Computed values

Q: What does DFT-PBEsol give for randomly distributed substitutional Cr on W sites in W (space group Im-3m, no. 229) (concentration of 25.0 per 100 host sites)?
A: The shortest Cr–Cr distance is 2.51 Å, the minimum Cr–W nearest-neighbor distance is 2.54 Å and the shortest W–W distance is 2.59 Å.